Calculated properties

CoB (Cmcm, #63) was studied in HSE06, where its N(E) within ~0.2 eV of E$_{F}$ equals 0.184 states/eV per atom and its average v$_{F}$ equals 4.579 10⁵ m/s.